At the PBE0-D3(BJ) on r²SCAN+rVV10 geometries level, the reaction La-O + NH3 → La-NH2 + H-O of one molecule with one La-O bond in amorphous La2Hf2O7 (at one 2.43 Å bond picked for a low transition state, with the attacked La bonded to 5 O, and the leaving O to 1 Hf and 2 La at angles of 118° and 129° to the bond) (remark: not checked against measurements; a learned potential made the glass; other bonds change too; the search is unsure in glasses with a metal) shows an energy of the pre-reaction complex relative to the gas-phase molecule and the bare glass of -0.16 eV.
According to PBE0-D3(BJ) on r²SCAN+rVV10 geometries, the reaction C=C + HBr → C(Br)-CH of one molecule with one C=C bond in hydrogenated amorphous carbon (a-C:H) with 36% H (modelled as C96H54) (at one 1.34 Å bond picked for a low transition state, with the attacked C bonded to 3 C, and the double bond's other C to 1 H and 2 C at angles of 119° and 126° to the bond) (remark: not checked against measurements; the glass is a bond-switching model) has an energy of the pre-reaction complex relative to the gas-phase molecule and the bare glass of -0.13 eV.
At the r²SCAN+rVV10 level, the reaction Si-O + H2S → Si-SH + H-O of one molecule with one Si-O bond in OSG network (SiCOH) of composition Si30C10O55H30 with a third as many CH3 groups as silicon atoms (attack on the Si of an SiO4 unit at one 1.62 Å bond chosen for a low saddle point, leaving O shared by 2 Si with a bridging angle of 122°) (remark: not checked against measurements; the glass is a bond-switching model) shows an energy of the pre-reaction complex relative to the gas-phase molecule and the bare glass of -0.44 eV.
At the rev-vdW-DF2 on r²SCAN+rVV10 geometries level, the reaction Ge-S + NH3 → Ge-NH2 + H-S of one molecule with one Ge-S bond in amorphous phase of GeS2 (scission of a representative 2.23 Å bond, with 4 S around the attacked germanium and 2 Ge subtending 109° at the leaving sulfur) (remark: not checked against measurements; a learned potential made the glass) shows an energy of the pre-reaction complex relative to the gas-phase molecule and the bare glass of 0.13 eV.
According to rev-vdW-DF2 on r²SCAN+rVV10 geometries, the reaction Si-CH3 + CH3OH → Si-OCH3 + CH4 of one molecule with one Si-CH3 bond in organosilicate glass (SiCOH) with one methyl group to each Si (modelled as Si22C22O33H66) (at one 1.85 Å bond picked for a low transition state, with the attacked Si bonded to 2 O and 2 C, and the leaving C to 3 H and 1 Si at angles of 111°, 111° and 112° to the bond) (remark: not checked against measurements; the glass is a bond-switching model) has an energy of the pre-reaction complex relative to the gas-phase molecule and the bare glass of -0.26 eV.
At the PBE0-D3(BJ) on r²SCAN+rVV10 geometries level, the reaction Si-O + H2S → Si-SH + H-O of one molecule with one Si-O bond in SiO2 (amorphous, Si:OH = 6:1, model formula Si36O75H6) (attack on the Si of an SiO4 unit at one 1.63 Å bond chosen for a low saddle point, leaving O shared by 2 Si with a bridging angle of 136°) (remark: not checked against measurements; the glass is a bond-switching model) shows an energy of the pre-reaction complex relative to the gas-phase molecule and the bare glass of -0.43 eV.
At the r²SCAN+rVV10 level, the reaction Ge-Se + H2O → Ge-OH + H-Se of one molecule with one Ge-Se bond in amorphous phase of GeSe2 (scission of a representative 2.36 Å bond, with 4 Se around the attacked germanium and 2 Ge subtending 95° at the leaving selenium) (remark: not checked against measurements; a learned potential made the glass) shows an energy of the pre-reaction complex relative to the gas-phase molecule and the bare glass of -0.44 eV.
According to r²SCAN+rVV10, the reaction Ge-Se + HCl → Ge-Cl + H-Se of one molecule with one Ge-Se bond in amorphous phase of GeSe (single typical bond, r = 2.4 Å, nearest neighbors 2 Se + 2 Ge for the attacked Ge and 2 Ge for the leaving Se, θ(Ge–Se–Ge) = 96°) (remark: not checked against measurements; a learned potential made the glass) has an energy of the pre-reaction complex relative to the gas-phase molecule and the bare glass of 0.05 eV.
At the r²SCAN on r²SCAN+rVV10 geometries level, the reaction Si-Si + H2S → Si-SH + H-Si of one molecule with one Si-Si bond in amorphous hydrogenated silicon carbide (a-SiC:H) containing 42 at.% hydrogen (Si40C44H60 model) (at one 2.21 Å bond picked for a low transition state, with the attacked Si bonded to 1 H, 2 C and 1 Si, and the leaving Si to 3 C and 1 Si at angles of 88°, 100° and 115° to the bond) (remark: not checked against measurements; the glass is a bond-switching model) shows an energy of the pre-reaction complex relative to the gas-phase molecule and the bare glass of 0.39 eV.
According to r²SCAN on r²SCAN+rVV10 geometries, the reaction As-Se + H2 → As-H + H-Se of one molecule with one As-Se bond in amorphous phase of As2Se3 (attack on the As of an AsSe3 unit at one 2.67 Å bond chosen for a low saddle point, leaving Se shared by 2 As with a bridging angle of 108°) (remark: not checked against measurements; a learned potential made the glass) has an energy of the pre-reaction complex relative to the gas-phase molecule and the bare glass of 0.39 eV.
At the r²SCAN on r²SCAN+rVV10 geometries level, the reaction Ga-O + CH3OH → Ga-OCH3 + H-O of one molecule with one Ga-O bond in amorphous phase of InGaZnO4 (attack on the Ga of one GaO4 unit, at a 1.84 Å bond selected for a low-lying product, leaving O shared by 2 Ga and 1 Zn at 111° and 123° to that bond) (remark: not checked against measurements; a learned potential made the glass; other bonds change too; the search is unsure in glasses with a metal) shows an energy of the pre-reaction complex relative to the gas-phase molecule and the bare glass of 0.92 eV.
According to rev-vdW-DF2 on r²SCAN+rVV10 geometries, the reaction Si-C + H2S → Si-SH + H-C of one molecule with one Si-C bond in amorphous silicon oxycarbide with 9% C and no H (modelled as Si42C10O64) (at one 1.97 Å bond picked for a low product, with the attacked Si bonded to 3 O and 1 C, and the leaving C to 4 Si at angles of 100°, 110° and 111° to the bond) (remark: not checked against measurements; the glass is a bond-switching model) has an energy of the pre-reaction complex relative to the gas-phase molecule and the bare glass of -0.44 eV.
According to r²SCAN on r²SCAN+rVV10 geometries, the reaction Zr-O + H2 → Zr-H + H-O of one molecule with one Zr-O bond in amorphous phase of Zr2Al2O7 (single 2.23 Å bond picked for low TS energy, attacked Zr 7-fold coordinated by O, leaving O 3-fold coordinated by Zr with its other bonds at 87° and 146° to this one) (remark: not checked against measurements; a learned potential made the glass; other bonds change too; the search is unsure in glasses with a metal) has an energy of the pre-reaction complex relative to the gas-phase molecule and the bare glass of 0.75 eV.
According to rev-vdW-DF2 on r²SCAN+rVV10 geometries, the reaction Sn-O + H2O → Sn-OH + H-O of one molecule with one Sn-O bond in amorphous phase of SnO2 (at a typical 2.05 Å bond making Sn–O–Sn angles of 102° and 130°, target Sn bonded to 6 O, leaving O to 3 Sn) (remark: not checked against measurements; a learned potential made the glass; other bonds change too; the search is unsure in glasses with a metal; includes a lasting rearrangement of the glass) has an energy of the pre-reaction complex relative to the gas-phase molecule and the bare glass of 1.73 eV.
At the r²SCAN on r²SCAN+rVV10 geometries level, the reaction Zn-O + NH3 → Zn-NH2 + H-O of one molecule with one Zn-O bond in amorphous phase of ZnSnO3 (for a single typical 2.09 Å bond, target Zn 4-fold coordinated by O, leaving O attached to 2 Sn and 1 Zn at 95° and 140° to the bond) (remark: not checked against measurements; a learned potential made the glass; other bonds change too; the search is unsure in glasses with a metal) shows an energy of the pre-reaction complex relative to the gas-phase molecule and the bare glass of 1.63 eV.
According to r²SCAN on r²SCAN+rVV10 geometries, the reaction Si-O + H2 → Si-H + H-O of one molecule with one Si-O bond in amorphous phase of MgSiO3 (single typical site, bond length 1.68 Å, target Si coordination: 4 O, leaving O coordination: 2 Si and 1 Mg, angles to the bond at O: 90°, 154°) (remark: not checked against measurements; a learned potential made the glass; the search is unsure in glasses with a metal) has an energy of the pre-reaction complex relative to the gas-phase molecule and the bare glass of 0.03 eV.